{"compound": "cubic AgAuLi2", "space_group": "Fm-3m", "system": "at the lattice parameters of AuAgZn2", "method": "DFT-PBEsol", "bulk modulus B0 [GPa]": 48}
{"compound": "tetragonal ordered CdTe0.5S0.5", "space_group": "P-4m2", "method": "PET-OMAD-S (machine-learned potential)", "bulk modulus B0 [GPa]": 48}
{"compound": "CdBeSeTe", "space_group": "P3m1", "method": "DFT-PBEsol", "bulk modulus B0 [GPa]": 50}
{"compound": "cubic H2Lu", "space_group": "Fm-3m", "system": "at the lattice parameters of LaH2", "method": "DFT-PBEsol", "bulk modulus B0 [GPa]": 15}